Simulation summary

PBEsol gives Cu2In4BiSbTe4 in C222 a lowest optical phonon at the zone centre (negative if imaginary) of 27.74 cm⁻¹. GAM gives tetragonal Li<sub>3</sub>TaO<sub>4</sub> (lithium orthotantalate) in I-42m, No. 121 a lowest optical phonon at the zone centre (negative if imaginary) of 246.0 cm⁻¹, a mean electronic relative permittivity of 2.940, a long-wavelength refractive index (mean over directions) of 1.715 and a birefringence (extraordinary less ordinary index) of -0.010. LDA gives tetragonal Na<sub>2</sub>K<sub>2</sub>SeTe in P4mm, No. 99 a lowest optical phonon at the zone centre (negative if imaginary) of 70.30 cm⁻¹. PBEsol predicts that tetragonal Ni<sub>3</sub>Sc<sub>5</sub> in P4/mmm, No. 123 has a lowest optical phonon at the zone centre (negative if imaginary) of 59.88 cm⁻¹. PET-OMAD-S (machine-learned potential) gives orthorhombic MoNb<sub>4</sub>Ta in Cmmm, No. 65 (-1% uniaxial strain along [100]) a lowest optical phonon at the zone centre (negative if imaginary) of 108.3 cm⁻¹. LDA gives CaZrO3 in Pm-3m (on the lattice of CaGeO3) a lowest optical phonon at the zone centre (negative if imaginary) of -400.8 cm⁻¹. rVV10 predicts that monoclinic Ga<sub>2</sub>InTe<sub>2</sub>Se in Cm, No. 8 (+1.5% biaxial strain in the (001) plane) has a lowest optical phonon at the zone centre (negative if imaginary) of 32.48 cm⁻¹. PBEsol gives hexagonal Ga<sub>3</sub>Ba<sub>2</sub>Si in P-6m2, No. 187 a lowest optical phonon at the zone centre (negative if imaginary) of -43.01 cm⁻¹. HSE06+D3(BJ) gives tetragonal V<sub>2</sub>Se in P4/nmm, No. 129 (on the lattice of V2Te) a lowest optical phonon at the zone centre (negative if imaginary) of -152.7 cm⁻¹. HSE06 gives rhombohedral RbCsH<sub>2</sub> in R3m, No. 160 a lowest optical phonon at the zone centre (negative if imaginary) of 39.50 cm⁻¹. MACE-MPA-0 (machine-learned potential) predicts that Rb2CaCd2Te4 in C2/m has a lowest optical phonon at the zone centre (negative if imaginary) of 36.89 cm⁻¹. HSE06 predicts that L21 FeCo<sub>2</sub>Si (-2.4% uniaxial strain along [001]) has a lowest optical phonon at the zone centre (negative if imaginary) of 255.3 cm⁻¹. PBEsol gives orthorhombic Co<sub>2</sub>N (dicobalt nitride) in Pnnm, No. 58 (+5.4% shear strain between [001] and [100]) a lowest optical phonon at the zone centre (negative if imaginary) of 113.4 cm⁻¹. LDA predicts that tetragonal SnGeO<sub>2</sub> in P4mm, No. 99 (-1.5% biaxial strain in the (001) plane) has a lowest optical phonon at the zone centre (negative if imaginary) of 114.2 cm⁻¹. SOGGA11 predicts that trigonal AlGaNP in P3m1, No. 156 has a lowest optical phonon at the zone centre (negative if imaginary) of 46.30 cm⁻¹. PET-MAD-S 1.6+D3(BJ) (machine-learned potential) predicts that triclinic PN<sub>2</sub>Cl<sub>5</sub> in P1, No. 1 has a lowest optical phonon at the zone centre (negative if imaginary) of 37.62 cm⁻¹. PBEsol predicts that rhombohedral HfMnF<sub>6</sub> in R-3, No. 148 has a lowest optical phonon at the zone centre (negative if imaginary) of 19.71 cm⁻¹. LDA predicts that tetragonal GaScNa<sub>2</sub>S<sub>4</sub> in I-4, No. 82 has a lowest optical phonon at the zone centre (negative if imaginary) of 87.02 cm⁻¹, a mean electronic relative permittivity of 4.741, a long-wavelength refractive index (mean over directions) of 2.177 and a birefringence (extraordinary less ordinary index) of -0.033. HSE06 predicts that hexagonal PtYP in P-6m2, No. 187 has a lowest optical phonon at the zone centre (negative if imaginary) of 75.35 cm⁻¹. HSE06 predicts that tetragonal Pt<sub>2</sub>Ta<sub>5</sub> in I4/mmm, No. 139 has a lowest optical phonon at the zone centre (negative if imaginary) of 68.29 cm⁻¹. r2SCAN+D3(BJ) gives monoclinic PoCl in C2/m, No. 12 (+0.75% biaxial strain in the (001) plane) a lowest optical phonon at the zone centre (negative if imaginary) of 31.57 cm⁻¹. rev-vdW-DF2 predicts that L11 CuPt in R-3m, No. 166 (at 6 GPa) has a lowest optical phonon at the zone centre (negative if imaginary) of 115.3 cm⁻¹. PET-OMat-S (machine-learned potential) gives AuInTe2 in I-42d a lowest optical phonon at the zone centre (negative if imaginary) of 11.99 cm⁻¹. optPBE-vdW predicts that cubic BaSiO<sub>3</sub> (barium metasilicate) in Pm-3m, No. 221 (on the lattice of SrSiO3) has a lowest optical phonon at the zone centre (negative if imaginary) of 290.1 cm⁻¹. CHGNet 0.3.0 (machine-learned potential) predicts that orthorhombic chromium monoboride (+0.75% shear strain between [001] and [010]) has a lowest optical phonon at the zone centre (negative if imaginary) of 140.8 cm⁻¹. rev-vdW-DF2 gives monoclinic HfSeTe in C2/m, No. 12 a lowest optical phonon at the zone centre (negative if imaginary) of 55.08 cm⁻¹. LDA gives HfRuCoAl in F-43m a lowest optical phonon at the zone centre (negative if imaginary) of 199.2 cm⁻¹. BEEF-vdW predicts that NbNi2 in P6/mmm (on the lattice of MoNi2) (remark: doubtful) has a lowest optical phonon at the zone centre (negative if imaginary) of -40.51 cm⁻¹. PBEsol predicts that Mg2GeO4 in Fd-3m (+1% biaxial strain in the (001) plane) has a lowest optical phonon at the zone centre (negative if imaginary) of 192.3 cm⁻¹, a mean electronic relative permittivity of 3.461, a long-wavelength refractive index (mean over directions) of 1.860 and a birefringence (extraordinary less ordinary index) of -0.010. As measured, unstrained Mg2GeO4 (spinel, Fd-3m) has a refractive index of 1.768 (at 589 nm). PET-OMat-S (machine-learned potential) predicts that WMoCrC3 in P-6 has a lowest optical phonon at the zone centre (negative if imaginary) of 222.1 cm⁻¹. EAM (force field) gives trigonal Pd<sub>2</sub>Pt in P-3m1, No. 164 (+1% biaxial strain in the (0001) plane) a lowest optical phonon at the zone centre (negative if imaginary) of 71.58 cm⁻¹. PBEsol gives tetragonal V<sub>2</sub>MoTa<sub>3</sub>C<sub>6</sub> in P4mm, No. 99 a lowest optical phonon at the zone centre (negative if imaginary) of 88.27 cm⁻¹.